Calculated properties

compound & case & functional & remark & initial-state Zn 1s core-level binding energy shift relative to the Zn average in the defect-free film [eV] & initial-state zinc 1s core-electron binding energy minus that of the same atom without the defect [eV] \\
\hline
amorphous ternary oxide containing indium and zinc in a mole ratio of 1 to 2 & Zn atom (bonded to 4 O; to 5 O without the defect; 2.81 Å from the defect) at interstitial H (charge -1; as H on metal; nearest metals Zn at 1.8 Å, In at 1.9 Å, In at 2.3 Å, Zn at 2.8 Å and Zn at 3.2 Å) & DFT-r2SCAN & not checked against measurements; a learned potential made the glass; usually not the lowest form at this charge; includes a lasting rearrangement of the glass; without the cell's charged background, about 0.2 eV higher per unit of positive charge; with the core hole its sign may differ & 0.15 & 0.17 \\
amorphous ternary oxide containing gallium and zinc in a mole ratio of 1 to 1 & Zn atom (bonded to 4 O; 3.71 Å from the defect) at an O vacancy (charge +2; the missing O was bonded to 2 Ga and 1 Zn; nearest metals Ga at 3.0 Å, Zn at 3.0 Å, Ga at 3.0 Å, Ga at 3.0 Å and Ga at 3.7 Å) & DFT-r2SCAN & not checked against measurements; a learned potential made the glass; includes a lasting rearrangement of the glass; without the cell's charged background, about 0.2 eV higher per unit of positive charge; with the core hole its sign may differ & 0.02 & 0.28 \\